Simulation summary

Task: estimate the RPBE//rev-vdW-DF2 result for the reaction Ti(CH3)Cl3(g) + Al(CH3)3(g) → TiAl(s) + 1/2 C2H6(g) + 3 CH3Cl(g) (remark: this method missed its lab check, putting depositions too far uphill).
Answer: reaction energy (electronic) 3.14 eV, reaction free energy at 200 °C with each gas at 1 bar 2.76 eV, reaction free energy at 300 °C with each gas at 1 bar 2.65 eV and reaction free energy at 400 °C with each gas at 1 bar 2.56 eV

Q: What does transition-state theory on rev-vdW-DF2//r²SCAN+rVV10 give for the reaction Ru(C6H6)(chd) → C12H13Ru* + H* (by C-H scission; Ru(C6H6)(chd) = (benzene)(1,3-cyclohexadiene)ruthenium) at a full inhibitor layer of butanethiol (bound by BuSH → C4H9S* + ½ H2; 5.7 per nm²) on bare Ru(0001) (1.57 nm² cell, gas at 10 Pa) (remark: not checked against measurements; a surface atom is drawn up, over an unknown barrier; from a constrained structure, not a true saddle; with estimated vibrations)?
A: The log10 k$_{fwd}$ (k$_{fwd}$ in s⁻¹, adsorbed reactant) at 250 °C is -57.7.

Q: What does r²SCAN+rVV10 give for the etch reaction MgCl2(s) + Hacac(g) → MgCl(acac)(g) + HCl(g) of MgCl$_2$(s) in R-3m?
A: The overall reaction energy, normalised to the number of atoms removed is 2.02 eV.

Task: estimate the r²SCAN-D4//ωB97X-D3(BJ) result for the gas-phase dissociative ionization e⁻ + Ru(EtCp)Me → Ru(EtCp)⁺ + CH3 + 2 e⁻ (remark: not checked against measurements).
Answer: thermodynamic threshold (T = 0 K) 8.46 eV

Task: estimate the optB88-vdW//rev-vdW-DF2 result for Me-amd adsorbed on Co/Si-terminated CoSi(100) (Me-amd: N,N'-dimethylacetamidinate) (remark: the same calculation in rev-vdW-DF2 missed its lab check).
Answer: E$_f$ [CH$_4$(g)/NH$_3$(g)/H$_2$(g) reference] 2.27 eV

Task: estimate the GGA-PBEsol result for Ta-site Si impurity at the screw dislocation (b = 1/2⟨111⟩) in Ta in Im$\bar{3}$m (1/2⟨111⟩ dislocation, line along ⟨111⟩, one defect every 8.5 Å along the dislocation).
Answer: bulk value of the shortest Si bond length 2.82 Å and Löwdin partial charge of Si in bulk material -0.32 e

Q: What does r²SCAN-D4/SMD//B3LYP-D4 give for the Si–O cleavage reaction Si(CH$_3$)(OH)$_2$–OSiH$_3$ + 2 HF in water (cluster model of low-k OSG) (microsolvated by 3 additional H2O, c(preassociated etchant) = 1 mol/L, associative path) (remark: this method missed its lab check; in ωB97M-V/SMD it lies below a neighboring minimum, so is no barrier from that side)?
A: The Gibbs free energy of TS3 (Si-O bond cleavage) relative to the separated reactants at 25 °C is 45.1 kJ mol⁻¹.

Task: estimate the ωB97M-V without VV10//ωB97X-D3(BJ) result for gaseous SnMe(vinyl) (name: methyl(vinyl)tin) (remark: not checked against measurements).
Answer: electronic contribution to the mean static polarizability 12.9 Å3